GGA-PBEsol gives orthorhombic KAgO2 (space group Cmcm) a CBM effective mass of 1.24 m₀.
SevenNet-0+D3(BJ) (machine-learned potential) predicts that orthorhombic SrCa4Bi2O2 (space group Pmm2) has an isotropic shear modulus μ (Hill approximation) of 23.85 GPa, a Hill Young's modulus E_H of 62.16 GPa, a Poisson's ratio (Hill) of 0.303, a polycrystalline longitudinal sound velocity of 4.034 km/s, a shear sound speed (polycrystalline) of 2.144 km/s and a Debye temperature from elastic constants of 244.5 K.
vdW-DF2 predicts that orthorhombic Ti2V4Pd3 (space group Fmm2) has a volume of 15.8 Å³ per atom.
DD-RSH-CAM gives tetragonal Cs2SnCl5Br (space group I4mm) a calculated band gap E_g of 5.29 eV.
DFT-LDA predicts that triclinic C6H8B2O4 (space group P-1) (biaxial ε_∥ = -1.2%, (010) plane) has a calculated band gap E_g of 3.29 eV.
DD-r2SCANH predicts that orthorhombic Ta2Se5 (space group Pmmn) (biaxially strained by -3% in the (001) plane, cell otherwise fixed) has a calculated smallest direct gap of 1.344 eV.
MACE-MPA-0 (machine-learned potential) predicts that monoclinic Sr2SnO4 (space group P21/c) has a volume of 17.0 Å³ per atom.
GGA-PBEsol predicts that CsK2MnS4 (space group I-42m) (remark: doubtful) has a CBM effective mass of 1.51 m₀.
G0W0+BSE predicts that monoclinic LiAs3O8 (space group C2/m) (biaxial ε_∥ = +1.5%, (001) plane) has a ground-state direct-exciton binding energy of 0.631 eV, an energy of the lowest optically active exciton of 3.737 eV and a real part of the complex refractive index at 589 nm with excitonic effects of 1.833.
rVV10 predicts that AlGa3Sn4S4 (space group Pm) (at 4.5 GPa) (remark: doubtful: the cells may differ in a second way, such as a distortion that only some of them made, so their differences needn't come from the stated change) has a mass per unit volume of 5.112 g/cm^3, an average nearest-neighbor distance of 2.440 Å, a smallest first-neighbour distance of tin of 2.685 Å, a maximum distance from Sn to its first-shell neighbors of 2.748 Å and a change in cell volume of -11.68 %.
HSE06+D3(BJ) gives C2H12In2N2 (space group P21/c) a calculated smallest direct gap of 5.227 eV.
r2SCAN+D3(BJ) gives trigonal ScAl3S4F4 (space group P3m1) (in the unit cell of Al3GaS4F4) (remark: doubtful) a hole effective mass (harmonic mean over directions) of 2.791 m₀.